Calculations on C16H12NiO12 (space group P-1) with r2SCAN+rVV10 yield a mean Bader basin volume (Ni) of 8.9 Å³, a mean Bader basin volume (H) of 3.0 Å³, a mean Bader basin volume (C) of 8.4 Å³ and a mean Bader basin volume (O) of 15.4 Å³.
With r2SCAN, we obtain for NiCoLaGe2 (space group I-4m2) a resistivity times mean free path along worst axis of 17.0 ×10⁻¹⁶ Ω m² and a spin polarisation of current of 39 %.
With r2SCAN, we obtain for Na2Hg2PoO6 (space group C2/m) an electron mass (at 5° from [10−1]) of 0.62 m_e, an electron mass (along b) of 0.91 m_e and an electron mass (at 4° from [101]) of 1.3 m_e.
With r2SCAN, we obtain for PuLiNaO3 (space group P2_1/m) an energy above hull of 82 meV/atom, a cohesive energy of 5.01 eV/atom, a density of 6.73 g/cm³ and a formation energy with spin-orbit coupling of -2.630 eV/atom.